According to r2SCAN, a Zn atom (bonded to 4 O; 3.89 Å from the defect) at interstitial H (charge -1; as H on metal; nearest metals Ga at 1.5 Å, Zn at 2.4 Å, Ga at 2.5 Å, Ga at 2.9 Å and Ga at 3.3 Å) in amorphous Ga-Zn oxide (Ga:Zn = 2:1) (remark: not checked against measurements; a learned potential made the glass; usually not the lowest form at this charge; without the cell's charged background, about 0.2 eV higher per unit of positive charge; with the core hole its sign may differ) has a Zn 1s binding energy shift in the initial-state approximation, relative to the Zn mean in the pristine film of 0.11 eV and a ΔE_B(Zn 1s, initial state) with respect to the same site in the defect-free cell of 0.15 eV.
At the rev-vdW-DF2 level, Ni(PF₃)₂ surface species on a NiAl(100) slab with aluminum termination shows a q_ads (Bader) of -1.71 e, a work function shift on adsorption at 1 adsorbate per 1.0 nm² of 0.58 eV and a highest harmonic wavenumber of the adsorbate of 836 cm-1.
According to DD-r2SCAN, zinc-site germanium in ZnSe (zinc monoselenide) (in its lowest form at each charge) (remark: not checked against measurements) has a defect relaxation volume for q = 0 of 15.7 Å3, a dE_f/dε for biaxial strain in the (001) plane, tension positive, q = 0 of -54 meV/% and a ∂E_form/∂ε for [110] uniaxial loading with free lateral relaxation, tensile strain positive, charge 0 of -27 meV/%.
According to r2SCAN, Ga diffusion along the Σ5 (310)[001] symmetric tilt grain boundary in fcc Rh (remark: this method missed its lab check) has an excess energy of Ga on a substitutional site over the most favorable Ga configuration there of 0.00 eV, an energy of the Ga_Rh–V_Rh pair relative to the most stable Ga state there of 1.25 eV and a relative energy of the Ga interstitial or interstitialcy, referenced to the most stable Ga state there of 0.57 eV.
At the r2SCAN level, SiC in F-43m (in shear on (001) along [100], other stresses relaxed) shows a shear force per unit deformed area at 21% shear strain of 49.1 GPa, a shear force per unit deformed area at 24.5% shear strain of 54.5 GPa, a shear force per unit deformed area at 28% shear strain of 58.9 GPa, a shear force per unit deformed area at 31.5% shear strain of 63.0 GPa, a shear force per unit deformed area at 35% shear strain of 66.4 GPa and a shear force per unit deformed area at 35.9% shear strain of 67.6 GPa.
At the HSE06 level, N_O near the a-HfO₂/a-InGaZn₄O₇ interface (2.8 Å into the amorphous HfO2 from interface 2, at a site bonded to 3 Hf + 1 Zn) (remark: one site in one model; one charge is only metastable; includes a wider rearrangement of the stack; not converged with the cell's size; this method missed its lab check) shows a +1/0 CTL referenced to the VBM of amorphous InGaZn₄O₇ of 2.48 eV, an E_CBM(a-InGaZn₄O₇) − ε(+1/0) of -0.01 eV, a +1/0 CTL referenced to the VBM of amorphous HfO₂ of 2.42 eV and an E_CBM(a-HfO₂) − ε(+1/0) of 3.14 eV.
According to r2SCAN, oxygen-site nitrogen paired with hafnium-site yttrium in ferroelectric orthorhombic hafnium(IV) oxide (in its lowest form at each charge) (remark: not checked against measurements) has a relaxation volume at charge +1, Fermi level at the top of the valence band of 11.8 Å3 and a relaxation volume for q = +1, E_F at the CBM of 13.6 Å3.
According to r2SCAN+rVV10, a polar tetragonal (P4mm) KNbO₃(001) slab between the (001) faces of two short-circuited platinum electrodes (16 cation planes thick, ending in NbO2 below and KO above, fcc Pt strained to fit the film, abrupt single-domain model, polarized toward the top interface, reached by spontaneous reversal from the opposite polarity) (remark: not checked against measurements) has a mid-film strain along the film normal, referenced to bulk with identical in-plane lattice constants of 0.0 % and an average out-of-plane polar cation–anion displacement in the bulk of 0.14 Å.
According to LAK with a full core hole on r2SCAN geometries, an O atom (of a hydroxyl; neighbours In at 2.29 Å (which has 6 O), In at 2.40 Å (6 O), In at 2.44 Å (6 O); H at 0.981 Å; 0.98 Å from the defect) at interstitial H (charge +1; as a hydroxyl; nearest metals In at 2.5 Å, In at 2.7 Å, In at 2.9 Å, In at 3.2 Å and In at 3.3 Å) in a-InGaO (In:Ga = 3:1) (1 eV broadening, energy scale calibrated to ZnO's measured peak) (remark: not checked against measurements; a learned potential made the glass) has an O K-edge absorption cross section at the 1st of 2 peaks of 1.32 Mb and a σ_peak (O K-edge, 2nd of 2 peaks) of 1.05 Mb.
At the PBEsol level, the band of the bend of OH bonded to Si (the higher in wavenumber of 2 such; one mode per cell) at the reacting site after the step Mg-O-H* + Hf(NMe2)4 → Mg-O-Hf(NMe2)3* + HNMe2 (earlier: MgCp2 binds at O-H and loses Cp as CpH, then H2O replaces the grafted group's Cp with OH, releasing CpH) on α-cristobalite SiO2(101) with 4.9 single silanols per nm² (1.6 nm² cell) (remark: such values missed their lab check in r2SCAN+rVV10; the product may have lower forms) shows an ω_harm of 1199 cm-1.
According to r2SCAN+rVV10, the ligand transfer F* + HI → I* + HF, which hands I to a top Al atom (originally bonded to 2 O and 2 F) on fluorinated α-Al₂O₃(0001) with 10.2 F/nm² (1.37 nm² cell) (remark: the starting site has a lower form) has a product-state length of the new I-Al bond of 2.43 Å.
At the r2SCAN level, aluminum-site beryllium paired with an interstitial hydrogen atom in AlAs (aluminium arsenide) (charge 0, C3v symmetry, local vibrational mode: the 4th highest of 5, 2-fold degenerate, in a phonon gap) shows a proportion of the vibrational mode's kinetic energy localised on the hydrogen of the defect of 0.32, a fraction of the mode's kinetic energy on a nearby Al atom (largest contribution among 5 such atoms) of 0.11, a squared amplitude of the normalised mass-weighted eigenvector on a nearby Al atom (2nd largest value among 5 such atoms) of 0.11, a mode kinetic energy fraction on the 3rd-largest contributor of 5 nearby Al atoms of 0.11, a fractional contribution of a nearby aluminum atom to the kinetic energy of the mode (4th highest of 5 such contributions) of 0.04 and a fractional contribution of a nearby aluminum atom to the kinetic energy of the mode (5th highest of 5 such contributions) of 0.03.
According to r2SCAN+rVV10 with HSE06 band edges + a hydrogenic model with r2SCAN's band mass, interstitial Cu in galena (PbS) in Fm-3m (remark: a lower state may be missing; spin-orbit coupling matters here, and is left out; less sure for a partly filled d or f shell; this method missed its lab check) has a trap level E_t − E_v (+/0) of 0.80 eV and a trap depth E_c − E_t (+/0) of 0.00 eV. In experiments on PbS (Fm-3m), the defect level below the conduction band is 0.02 eV (for Cu, donor, interstitial, Hall effect).
According to optB88-vdW//rev-vdW-DF2, the reaction SiH3N(CH3)2* → N(CH3)2* + SiH3* on Si-terminated tetragonal MoSi2(112) precovered with 8.1 Cl per nm² (1.24 nm² cell) (remark: the same calculation in rev-vdW-DF2 missed its lab check on clean surfaces' barriers; the layer has a lower arrangement that the search missed; the surface itself rearranges; the layer rearranges into a higher form than its reference, and a lower one may exist; may include a further rebuilding of the surface; it binds differently on the clean surface) has a difference in gas-referenced transition-state energy between the covered and clean surfaces (covered − clean) of 3.55 eV.
At the r2SCAN with semicore states level, an In atom (bonded to 5 O at 2.05 to 2.22 Å) in amorphous multicomponent oxide with In, Ga and Zn cations in a mole ratio of 2:1:3 (defect-free, quenched sample 5) (remark: such values missed their lab check, which had only other elements; a learned potential made the glass) shows a ¹¹⁵In C_Q of 258 MHz.
According to r2SCAN+rVV10, a wurtzite ZnO(0001) film sandwiched between two W(110) electrodes under short-circuit boundary conditions (8 cation planes thick, bcc W strained to fit the film, single domain, planes counted from the interface that the polarization points away from) (remark: not checked against measurements; an interface reacted) has a g(E_F) for cation layer 1 of 0.046 per eV per cation, a g(E_F) for cation layer 2 of 0.0091 per eV per cation, a g(E_F) for cation layer 3 of 0.0076 per eV per cation, a g(E_F) for cation layer 4 of 0.0078 per eV per cation, a g(E_F) for cation layer 5 of 0.0068 per eV per cation and a g(E_F) for cation layer 6 of 0.0056 per eV per cation.
According to rev-vdW-DF2, Fe(C₇H₄F₆P)₂ in solid form (molecular crystal, space group C2/c, 2 formula units per primitive cell) has an average Fe-C bond distance of 2.044 Å, a minimum intermolecular F–H distance of 2.42 Å, a minimum intermolecular P–H distance of 2.99 Å and a closest approach of fluorine atoms in different molecules of 2.84 Å.
According to PBEsol on rescaled r2SCAN geometries, a free-standing 0.21 nm thick (11-20) film of Pd2Al3 in P-3m1 (1 atomic layer) has a g(E_F), electronic density of states per atom at the Fermi level of 0.646 states/(eV atom).
According to B3LYP-D4/C-PCM, the first transition state in the aqueous cleavage of the Zn-O bond of Zn(OH)(H2O)2-OSn(OH)3 (a cluster model of an oxide of In, Ga, Zn or Sn, such as IGZO or ITO) by F⁻ (3 further explicit waters, etchant at 1 mol/L, a path on which the metal first binds the new group; at this point: Zn-F forms) has a magnitude of the imaginary vibrational frequency of 119 cm-1 and a forming bond–leaving group bond angle of 81 deg.
According to r2SCAN, AlSb:Be (F-43m, [Be] = 1.1×10²¹ cm⁻³, 6.25% of the Al sublattice) (periodic array of neutral dopants, at the undoped r2SCAN+rVV10 lattice, no spin-orbit coupling) (remark: not checked against measurements) has an ε_v − ε_F for the undoped host with a jellium background at matched hole concentration of 0.271 eV.
At the r2SCAN+rVV10 level, a shorted capacitor of tetragonal (P4mm) KNbO3 (001) between VN(001) electrodes (17 cation planes thick, ending in KO, rock-salt VN strained to fit the film, started as one domain, polarity named as it started, at the interface that the polarization points toward) (remark: not checked against measurements; the film split into two opposed domains, so its polarization and field are only means) shows an areal density of O(film)–V(electrode) contacts of 6.3 per nm², a shortest O(film)–V(electrode) distance of 1.69 Å, a mean interfacial bond length between film O and electrode V of 1.69 Å, an areal density of K(film)–V(electrode) contacts of 31.7 per nm², a shortest K(film)–V(electrode) distance of 3.00 Å and a mean interfacial bond length between film K and electrode V of 3.45 Å.
According to PBEsol on HSE06 geometries, Mg on Si's site next to Si on N's site in β-Si3N4 in P63/m (charge -2, spin 1/2, on the N site with 3 Si at a mean 1.74 Å, about Cs symmetry) has a total net spin on magnesium atoms of 0.10 electrons, a total net spin on nitrogen atoms of 0.31 electrons and a total net spin on silicon atoms of 0.59 electrons.
At the ωB97M-V//r2SCAN+rVV10 level, the etch reaction CuBr(s) + PMe3(g) → CuBr(PMe3)(g) of periodic bulk crystal of CuBr in F-43m (remark: only r2SCAN+rVV10 has a lab check's verdict) shows an overall ΔE per removed atom of 0.19 eV.
According to HSE06 on r2SCAN+rVV10 geometries, Li/Sc co-doped zinc-blende ZnO (16.7% Li and 16.7% Sc, as fractions of cation sites) (stress-free, one quasi-random Zn32Li8Sc8O48 cell) (remark: not checked against measurements) has a valence-band maximum relative to that of the wurtzite phase, aligned at the anions of -0.26 eV and a conduction band minimum relative to that of the wurtzite phase, anion-aligned of -0.06 eV.
According to r2SCAN+rVV10, one Ar atom in hydrogenated amorphous silicon carbonitride (SiCN:H) with 21% H (modelled as Si46N32C26H28) (at one cell's bottleneck, in a ring of 10 Si, 6 C and 4 N atoms, centred 1.69 Å from the nearest atom of the undisturbed glass, closest contact Ar to H 2.24 Å, at the transition state) (remark: the glass is a bond-switching model) has a highest harmonic frequency of the guest (host atoms fixed) of 230 cm-1 and a harmonic wavenumber ν̃ of the 2nd highest guest mode in a rigid glass matrix of 70 cm-1.
According to r2SCAN on HSE06 geometries, Fe on Ga's site next to In on Ga's site in beta-Ga2O3 in C2/m (charge +1, spin 2, on the Ga site with 6 O at a mean 2.00 Å and the Ga site with 6 O at a mean 2.00 Å, about C1 symmetry, nucleus: Ga with 4 O at 1.82 to 1.89 Å, 3.39 Å from the atom with the most spin) (remark: the ground state is unsure) has a ⁶⁹Ga nuclear quadrupole coupling eQV_zz/h of 22.6 MHz and a net unpaired spin inside the atomic Voronoi polyhedron of 0.006 electrons.
At the RPBE level, an individual Co atom on the (100) surface of Ta (remark: the same calculation in r2SCAN+rVV10 missed its lab check on barriers) shows a lowest hopping diffusion barrier of 1.297 eV.
According to PBEsol ΔSCF on HSE06 geometries, an O atom (bonded to 3 Zr at 1.98 to 2.24 Å; 0.8 Å from the defect's centre; 1.5 Å into the amorphous ZrO2 from the interface) at an O vacancy (charge +2; 1.9 Å into the amorphous ZrO2 from the interface) in a stack of amorphous ZrO2 on amorphous Al2O3 (remark: atoms' shifts narrowly missed their lab check; one small model of the interface; includes a wider rearrangement of the stack; atoms move off their sites; the defect has rebonded away from its first site) has an O 1s binding energy shift relative to the average inside the defect-free amorphous ZrO₂ of 0.66 eV, an initial-state (IS) core-level shift ΔE_IS of O 1s, with the mean binding energy inside the defect-free amorphous ZrO₂ taken as zero of 0.53 eV and a final-state relaxation component of the oxygen 1s photoemission shift from the average line inside the amorphous ZrO₂ before the defect is introduced of 0.13 eV.
At the DD-r2SCAN level, Bi on Ti's site in anatase TiO2 in I41/amd (net spin 1 μB at charge 0 and 0 μB at charge -1) (remark: one charge is never the lowest (negative U); such values missed their lab check) shows an E_rel (q = 0, from the q = -1 geometry) of 0.90 eV, a S_HR in charge state 0, from the geometry of charge state -1 of 16, an effective phonon energy ħΩ in charge state 0, along the 0/-1 configuration coordinate of 50 meV, an E_rel (q = -1, from the q = 0 geometry) of 0.92 eV, a S_HR in charge state -1, from the geometry of charge state 0 of 16 and an effective phonon energy ħΩ in charge state -1, along the 0/-1 configuration coordinate of 50 meV.
At the r2SCAN-D4//rev-vdW-DF2 level, gaseous In2(mmp)2(Me)4 in the saturated vapor over solid In2(mmp)2(Me)4 (molecular crystal, space group P21/c, 2 formula units per primitive cell) (remark: the same calculation in rev-vdW-DF2 missed its lab check on differences between like compounds; melting and decomposition are ignored; this method overstates metal-organics' vapor pressures, on average over tenfold) shows a mole fraction in the saturated vapor at a total pressure of 1 Torr of 1.
According to r2SCAN, the recoil ejection of ZnCl from the surface of clean amorphous InGaZnO₄ after replacing O with 2 Cl at 0.9 nm⁻² (kick along the outward normal to the group ZnCl as a whole with ligands that it shared with its neighbours, which has 2 Zn-O, 1 Zn-Cl and 1 Cl-Zn bonds to the surface and whose Zn lies 1.37 Å below the highest atom, 1.16 nm² cell at 0 K) (remark: a learned potential made the glass) has a ⟨d(Zn-O)⟩ to the surface before the kick of 1.92 Å, a zinc–chlorine bond length to the surface before the kick of 2.50 Å, a chlorine–zinc bond length to the surface before the kick of 2.30 Å, a length of the group's internal Zn-Cl bond before the kick of 2.27 Å, a total QTAIM charge of the group prior to recoil of 0.67 e and a Bader charge on the kicked Zn atom before the kick of 1.25 e.
According to PBEsol on rescaled r2SCAN geometries, chlorine trapped by the nitrogen vacancy in tetragonal Nb₄N₃ in I4/mmm (the lowest of the inequivalent N sites, Cl next to 6 Nb and 8 N) (remark: not checked against measurements; includes the vacancy's move to another kind of site) has an interstitial Cl–vacancy binding energy without zero-point correction (positive = attractive) of 0.91 eV and a trapping energy of interstitial chlorine at the vacancy (positive if trapping is favourable, including r2SCAN zero-point energy) of 0.91 eV.